crystal & space group & functional & result \\
\hline
ZnCu4S4Te & I-4 & rSCAN & DOS near E$_F$ (about ±0.2 eV) 0.663 states/eV per atom \\
BaZn$_2$GeGa & No. 107 & DFT (LDA) & DOS near E$_F$ (about ±0.2 eV) 0.313 states/eV per atom \\
GaNi$_2$Nd$_2$ & No. 71 & LDA+U+SOC & DOS near E$_F$ (about ±0.2 eV) 0.755 states/eV per atom; maximum site-projected spin moment 2.853 μB; maximum absolute site-resolved orbital moment m$_{orb}$ 4.088 μB \\
SnIn$_2$AgSr & No. 107 & hybrid DFT (HSE06) & DOS near E$_F$ (about ±0.2 eV) 0.198 states/eV per atom \\